AcN (actinium nitride) (No. 225) by DFT-HSE06 (remark: with spin-orbit coupling) -> energy above competing phases 31 meV/atom
CaBi4O9 (Cmc21) by DFT-HSE06 (remark: with spin-orbit coupling) -> energy above competing phases 39 meV/atom
HgSnS (No. 31) by DFT-HSE06 (remark: with spin-orbit coupling) -> energy above competing phases 44 meV/atom
Y2Tl3 (No. 83) by DFT-r2SCAN (remark: with spin-orbit coupling) -> energy above competing phases 36 meV/atom